Simulation summary

| compound | functional | remark | grain-boundary energy, γGB [J/m²] |
|---|---|---|---|
| (40-43) twin boundary in WC-type TaN | PBEsol | not checked against measurements; a lower structure may exist | 2.799 |